Computed values

Compound, Symmetry, System, Method, Average nearest-neighbor distance [Å], Distance between the top and bottom atomic planes of the slab [Å], Shortest nearest-neighbor distance [Å]
rhombohedral AlCdInO4(11-20), "R3m, rhombohedral", 8.4 Å thick layer, PBE, 1.985, 7.391, 1.791